Simulation summary

Compound  Space group  Functional  K0 [GPa]
hexagonal TaVB₄  P6/mmm  PBEsol  307
chalcopyrite CuAlTe₂  -  r²SCAN  59
tetragonal ordered Zr₀.₇₅Hf₀.₂₅Zn  P4/mmm  PBEsol  121
cubic MoNb₆In  Pm-3  SevenNet-0 (machine-learned potential)  158